Simulation summary

At the DFT-PBEsol level, the Zn_Al-V_Al complex in theta-aluminum oxide (in the lowest form on its migration path) (remark: the pair may not be bound; a rival form or path lies close; not checked against measurements) shows a lowest principal value of the defect elastic dipole, q = -4, Fermi energy at the valence-band maximum (expansion positive) of -5.1 eV, an intermediate principal double-force moment of the defect (elastic dipole, positive = expansive), charge -4, Fermi level at the top of the valence band of 9.2 eV and a maximum eigenvalue of the elastic dipole tensor Pij for q = -4 and EF = E_VBM (positive = expansive) of 17.6 eV.
According to DD-r²SCAN, O on C's site next to a vacancy of Si in 3C-SiC in F-43m (in its lowest form at each charge) (remark: the spin is unsure; not checked against measurements) has a P_min (q = 0), lowest principal value of the elastic dipole tensor Pij (P > 0 for expansion) of -5.4 eV, a middle principal value of the elastic dipole tensor Pij at q = 0 (positive = expands the crystal) of -5.4 eV and a largest eigenvalue of the defect force-dipole tensor at charge 0 (positive when the defect expands the lattice) of 5.4 eV.